Computed values

With HSE06, we obtain for ordered Cd0.4Zn0.6S0.6Se0.4 (space group Imm2, orthorhombic) (+3% (010) biaxial strain) a calculated band gap E_g of 1.97 eV.

Calculations on ZnAuZr2 (space group Pmmm, orthorhombic) with HSE06 (remark: without LO-TO splitting) yield a highest optical phonon frequency at Γ of 211 cm-1.

Calculations on AlGaInAs3 (space group P3m1, trigonal) with r2SCAN yield a heat of formation of -0.47 eV atom⁻¹.

Calculations on Ag2Au4Y (space group I4/mmm, tetragonal) with HSE12s yield a mean atomic volume of 19.6 Å³ per atom.

With LDA, we obtain for NiTi2 (space group I4/mcm, tetragonal) a density of states within about 0.2 eV of the Fermi energy of 1.427 states/eV per atom.

With HSE06, we obtain for W4TaN5 (space group Amm2, orthorhombic) a heat of formation of -0.27 eV atom⁻¹.

With PBEsol, we obtain for CuZr4Hf (space group P4/mmm, tetragonal) a mean atomic volume of 20.3 Å³ per atom.

With SCAN, we obtain for AlTa5 (space group Cmmm, orthorhombic) a calculated band gap E_g of 0.00 eV.

With SevenNet-0 (machine-learned potential), we obtain for Al2SrBa2AsP3 (space group Cm, monoclinic) (remark: without LO-TO splitting) a highest optical phonon frequency at Γ of 375 cm-1.

With PBEsol, we obtain for ordered Sn0.75Si0.25O2 (space group Immm, orthorhombic) a calculated minimum direct band gap of 1.431 eV.

With GW (G0W0@PBEsol), we obtain for InBN2 (space group P-4m2) a calculated minimum direct band gap of 1.572 eV.

Calculations on AuMg2Sr (space group Cmcm, orthorhombic) with vdW-DF-C09 yield a mean atomic volume of 25.2 Å³ per atom.

With SevenNet-0 (machine-learned potential), we obtain for SnZn2O4 (space group Cmmm, orthorhombic) a heat of formation of -1.52 eV atom⁻¹.

With r2SCAN+rVV10, we obtain for Sn2S (space group P63/mmc, hexagonal) a calculated band gap E_g of 0.00 eV.

Calculations on FeCu2Cl4 (space group I-42m, tetragonal) with HSE06 yield a crystal density of 3.265 g cm⁻³, an avg. NN distance r_NN of 2.334 Å, a cell parameter a of 5.501 Å, a c lattice constant of 10.92 Å and an average of the 3 shortest interatomic distances from the Cl site of 2.345 Å.

Calculations on SnGe5 (space group Imm2) with r2SCAN yield a lowest zone-centre optic mode frequency (negative when imaginary) of 66.74 cm-1.